Computed values

formula & case & method & remark & out-of-plane IR intensity per cell [km/mol] \\
\hline
H-terminated Si(100)-(2×1) (one H per dimer atom) & band of the C-C stretch of CH3 bonded to C (mixed with the C-C stretch of CH bonded to two C; the higher in wavenumber of 2 such; 2 modes per cell) at the reacting site after the step Si-H* + Ir(acac)3 → Si-Ir(acac)2* + Hacac, cell covering 1.2 square nanometres & rev-vdW-DF2 & not checked against measurements; the product may have lower forms & 3.9 \\
α-cristobalite SiO2(101) surface with 4.9 single silanol groups per nm² & band of the symmetric Si-N stretch of N bonded to two C and Si (mixed with the symmetric N-C stretch of CH3 bonded to N; one mode per cell) at the reacting site after the step O-SiMe3* + SiH(NMe2)3 → O-SiH(NMe2)2* + SiMe3(NMe2) (earlier: SiMe3(NMe2) binds at O-H and loses NMe2 as HNMe2), cell covering 1.6 square nanometres & PBEsol & not checked against measurements; the product may have lower forms & 0.0 \\
β-Si3N4(0001) with 6.0 NH2 and 6.0 NH per nm² & band of the symmetric N-H stretch of weakly hydrogen-bonded NH2 bonded to Si (5 modes per cell) at the reacting site before the step N-MoF5* + N2H4 → N-MoF4(NHNH2)* + HF (earlier: MoF6 binds at N-H and loses F as HF; one surface proton had also moved), 1.5 nm² cell & PBEsol & not checked against measurements & 23 \\
hydroxylated (-111) face of monoclinic-phase HfO2 with singly coordinated OH at 2.3 nm⁻² and bridging OH at 2.3 nm⁻² & band of the skeletal bend at Mo bonded to three Cl and three O (mixed with the skeletal bend at Hf bonded to Cl and six O; one mode per cell) at the reacting site after the step O-H* + MoOCl4 → O-MoOCl3* + HCl, cell covering 1.3 square nanometres & PBEsol & not checked against measurements; other bonds also changed, which the equation doesn't show; the product may have lower forms & 0.7 \\
amorphous InGaZnO4 with 6.9 OH per nm² & band of the umbrella of CH3 bonded to Si (2 modes per cell) at the reacting site before the step O-H* + O-SiMe2(NMe2)* → (O)2SiMe2* + HNMe2 (earlier: SiMe2(NMe2)2 binds at O-H and loses NMe2 as HNMe2), 1.2 nm² cell & rev-vdW-DF2 & not checked against measurements; one small patch, and a learned potential made the glass & 17 \\
bare Ru(0001) & band of the antisymmetric deformation of CH3 bonded to N (the lower in wavenumber of 2 such; 2 modes per cell) at the reacting site after the step SiMe3* → SiMe2* + Me* (earlier: SiMe3(NMe2) dissociates at its bond to NMe2), 1.0 nm² cell & PBEsol & not checked against measurements; the product may have lower forms & 0.3 \\